| Crystal | Space group | Case | Functional | Remark | Result | lab value |
|---|---|---|---|---|---|---|
| Ca2Au2Pb | P4/mbm | As substituting for Pb, 1 in 6 | rSCAN | doubtful: it includes the strain energy of another functional's geometry | substitution energy -0.31 eV | - |
| MoTi(110) | Pm$\bar{3}$m | 8.8 Å thick film | WC | doubtful: it includes the strain energy of another functional's geometry | specific surface energy 2.38 J/m² | - |
| BiPd | P63/mmc | - | DFT (PBE) | - | electronic density of states near the Fermi level (within about 0.2 eV) 0.492 states/eV per atom; avg. Fermi velocity v$_{F}$ 8.468 10⁵ m/s | - |
| WMo3Se8 | P-6m2 | neutral Mo-on-Se antisite (site 1 of 4), 36-atom cell, from the pure elements | rev-vdW-DF2 | - | defect formation energy 4.85 eV | - |
| Ga2SeS | C2/m | sheet, 2 layers | rev-vdW-DF2 | - | electron effective mass m* 0.17 m_e | - |
| CuO (cupric oxide) | P4$_{2}$/mmc | - | DFT (PBEsol) | - | lattice constant a 2.898 angstrom; cell parameter along the c axis 5.101 angstrom; mass density 6.166 g cm⁻³; mean NN distance 1.930 angstrom; shortest interatomic contact 1.930 angstrom | CuO (C2/c): density 6.4 g/cm³ (293 to 298 K) |
| AgNiAu$_{2}$Sn$_{2}$ | Cmcm | - | PET-OMat-S (machine-learned potential) | - | B$_{0}$ 68 GPa | - |
| A15 niobium-germanium | - | - | DFT (PBEsol) | doubtful | electronic density of states near the Fermi level (within about 0.4 eV) 1.032 states/eV per atom | - |
| LiScBi2O7 | C2 | N substituting for O (site 3 of 4), 7.14% N | DFT (PBE) | - | total magnetic moment per cell 1 μ_B; maximum site-projected spin moment 0.672 μ_B | - |
| ScSbSe$_{2}$Te | R3m | 2D slab, 2 monolayers | PBE+D3(BJ) | - | cleavage energy E$_{cl}$ 0.72 J/m² | - |
| HfZr$_{7}$C$_{3}$N$_{5}$ | Cm | - | DFT (r2SCAN) | - | electronic density of states near the Fermi level (within about 0.4 eV) 0.257 states/eV per atom; mixing energy relative to HfZr$_{7}$N$_{8}$ and HfZr$_{7}$C$_{8}$ in the C2/m structure -48.46 meV atom⁻¹ | - |
| Hf$_{3}$TiS$_{8}$ | P$\bar{3}$m1 | - | PBE+D3(BJ) | - | calculated E$_{g}$ (direct) 0.493 eV | - |
| SrGa2Al2 | C2/m | - | PET-OMat-S (machine-learned potential) | - | Voigt–Reuss–Hill shear modulus 24.68 GPa; aggregate Young's modulus Y (VRH) 63.85 GPa | - |
| dreyerite (bismuth vanadate) | - | (110) face, 7.8 Å thick film | PBE+U | - | conduction band minimum below the vacuum level 4.97 eV | - |
| Mo$_{3}$SSe$_{3}$Te$_{2}$ | Cm | - | PBE+D3(BJ) | - | volume per atom 21.1 Å³ per atom | - |
| L12 La3In | Pm-3m | (111) surface, 5.9 Å film | DFT (PBE) | - | electronic density of states near the Fermi level (within about 0.2 eV) 1.388 states/eV per atom | - |